According to DFT-r2SCAN, V₂CdZnCu₂O₈ in C2/m ((001) plane strained biaxially by +3%) has a longest Zn–neighbour distance in the first coordination sphere of 2.147 Å and a relative change in the (001) interplanar spacing of -2.548 %. At the DFT-PBEsol level, AlNi₂Mo in P4/mmm (shear strain of +4.5% between the [110] and [001] directions) (remark: without LO-TO splitting) shows a highest Γ-point phonon frequency of 350 cm^-1. At the PET-OMat-S (machine-learned potential) level, Ga₄P₂AsSb in P3m1 (uniaxial strain ε = -1% along [1-100]) shows a softest optical mode frequency at q = 0 (negative if unstable) of 39.60 cm^-1. At the DFT-HSE06 level, Zn₂MgSeTeS in Cm shows an electron effective mass m* of 0.16 m_e. According to DFT (LDA), MoNaCl₆ in R-3 (uniaxial strain ε = +2% along [0001]) has a volume per atom of 22.4 A^3/atom. According to N12, CdHg3Te4 in P-4m2 (on the lattice of MgHg3Te4) has a calculated band gap E_g of 0.00 eV. At the DFT-r2SCAN level, Fe₃Mn in Pm-3m (remark: doubtful) shows a mass per unit volume of 9.196 g/cc, an average nearest-neighbor distance ⟨d_NN⟩ of 2.422 Å, a lattice constant a of 3.425 Å, an average distance between Fe and its 12 nearest neighbours of 2.422 Å and an average distance between Mn and its 12 nearest neighbours of 2.422 Å. According to MACE-MPA-0 (machine-learned potential), NiPd₄ in Immm (fixed Rh₄Ni cell) (remark: without LO-TO splitting) has a highest Γ-point phonon frequency of 230 cm^-1. According to DFT-PBEsol, ZnAgTi in P-6m2 (fixed HfAgZn cell) has a DOS within ~0.2 eV of E_F of 0.877 states/eV per atom and an avg. Fermi velocity v_F of 3.009 10⁵ m/s. According to DFT-r2SCAN, kesterite SnCu₂BeS₄ has an E_form of -0.64 eV atom⁻¹. At the optB88-vdW level, CdSn2ZnO4 in Pm shows an E_form of -1.41 eV atom⁻¹. According to DFT-PBEsol, SnAg₂GeCl₆ in R3 has an isotropic shear modulus μ (Hill approximation) of 1.72 GPa, a modulus of elasticity (Hill average) of 4.96 GPa, an elastic modulus C11 of 22.06 GPa, an elastic modulus C12 of 18.82 GPa and an elastic modulus C13 of 9.89 GPa. According to DFT-HSE06, Nb₂CaO₆ in C2/m has a calculated band gap E_g of 5.27 eV. According to HSE06+D3(BJ), Pt₂TiS₃Se₃ in Cm (remark: doubtful) has an electron effective mass m* of 0.60 m_e. According to DFT-HSE06, TaBiO₄ in Cm has a lattice constant a of 11.82 Å, a unit-cell parameter b of 3.921 Å, a lattice parameter c of 3.977 Å, a mass per unit volume of 8.209 g/cc, an average nearest-neighbor distance ⟨d_NN⟩ of 1.959 Å and a ∠(a, c) of the conventional cell of 94.77 deg. Experiment gives TaBiO4 (phase not stated) a density of 9.149 g/cm³ (from XRD lattice parameters). At the DFT-HSE06 level, Pt₂Sn₂S₇Te in Cm (shear strain of +3.6% between the [001] and [010] directions) shows a calculated direct gap E_g,dir of 1.453 eV, an elastic strain energy of 2.188 meV/atom and a σ_shear of 0.840 GPa.